First-principles data

HSE06 run on Na2TeO4 (I4/mmm) finished: calculated band gap = 3.13 eV
PET-OMat-S (machine-learned potential) run on CdZn3Se3Te (R3m) finished: heat of formation = -0.61 eV per atom
r²SCAN+SOC run on Nb3Ru4Ir intermetallic (I4/mmm) finished: mean atomic volume = 15.3 A^3/atom
PBEsol run on Ta4CuAgAl6 intermetallic (C2/m) finished: mean atomic volume = 15.7 A^3/atom
HSE06 run on indium tin antimonide In4SnSb (P4mm) finished: mean density of states in a window of roughly ±0.2 eV centred on EF = 0.407 states/eV per atom
r2SCAN run on lanthanum iridium germanide LaIr3Ge2 (P6/mmm) finished: c-axis resistivity–mean free path product = 8.220 10⁻¹⁶ Ω m²
PET-MAD-S 1.6 (machine-learned potential) run on PbGe2Si5 (Cm) (remark: without LO-TO splitting) finished: highest optical phonon frequency at Γ = 494 1/cm
PET-OMat-S (machine-learned potential) run on Ti2W3CN4 (P3m1) finished: c44 = 166.4 GPa, Poisson's ratio (Hill) = 0.237, isotropic aggregate VP = 7.097 km s⁻¹, aggregate shear-wave velocity VS = 4.169 km s⁻¹, Debye temperature derived from elastic moduli = 634.3 K
PBEsol run on Na3AsS4 (Pmn21) finished: wavenumber of the lowest-lying optical phonon at the Brillouin zone centre (negative if imaginary) = 32.91 1/cm, ε∞ (isotropic average) = 3.538, n∞ (orientational average) = 1.881
PBEsol run on lanthanum neodymium indium oxide LaNdIn2O2 (Imma) finished: heat of formation = -2.11 eV per atom
PBEsol run on Ir4Ga3Ge (P4/mmm) finished: volumetric mass density = 15.66 g/cc, nearest-neighbor distance averaged over all atoms = 2.623 Å, a-axis lattice constant = 2.908 Å, c-axis length = 13.18 Å, average of the 8 shortest interatomic distances from the Ge site = 2.629 Å
PBEsol run on iron monoaluminide (Imma), at a pressure of 2 GPa finished: wavenumber of the lowest-lying optical phonon at the Brillouin zone centre (negative if imaginary) = 178.6 1/cm
PBEsol run on magnesium silver tin sulfide MgAg2SnS4 (P-42m) finished: mean atomic volume = 23.2 A^3/atom
r2SCAN run on niobium vanadium nitride NbVN2 (Pmc21) finished: mean density of states in a window of roughly ±0.2 eV centred on EF = 0.124 states/eV per atom
rVV10 run on ordered TiS1.25Te0.75 (P3m1) finished: c33 = 43.76 GPa, c44 = 6.07 GPa, Poisson's ratio (Hill) = 0.303
r²SCAN+rVV10 run on indium zirconium fluoride In2ZrF6 (P-3m1), (0001) in-plane biaxial strain of -2.4% finished: a-axis lattice constant = 5.951 Å, c-axis length = 5.019 Å, volumetric mass density = 4.690 g/cc, nearest-neighbor distance averaged over all atoms = 2.117 Å, shortest bond length from In to its first coordination sphere = 2.473 Å, longest In–neighbour distance in the first coordination sphere = 2.473 Å